Computed values

## pristine (001) facet of m-HfO₂, surface Hf atom (bonded to 6 O, and to O of the adsorbate; 1.1 Å below the adsorbate-free surface's top heavy atom) beside intact adsorbed EtOH, coverage 0.95 per nm²
r2SCAN+rVV10 results
remark: the surface is metastable, as it has a lower form; at best metastable, as a reacted form is lower
shortest bond length Hf-O: 1.99 Å
longest bond length Hf-O: 2.64 Å
bond length Hf-O (to the adsorbate): 2.46 Å

## α-cristobalite SiO₂(101) with 4.9 Q³ silanols/nm², Hf atom (in C4H15HfN2O3Si; bonded to 3 O and N, and to 2 O of the surface) of the adsorbed product of the step Hf-O-H* + SiH(NMe2)3 → Hf-O-SiH(NMe2)2* + HNMe2 (earlier: HfCl4 binds at O-H and loses Cl as HCl, then H2O replaces the grafted group's Cl with OH, releasing HCl (three times)), coverage 0.61 per nm²
r2SCAN+rVV10 results
remark: the product may have lower forms
shortest bond length Hf-O: 1.93 Å
longest bond length Hf-O: 2.06 Å
bond length Hf-N: 2.48 Å
shortest bond length Hf-O (to the surface): 1.96 Å
longest bond length Hf-O (to the surface): 2.39 Å
height above the adsorbate-free surface's top heavy atom: 1.3 Å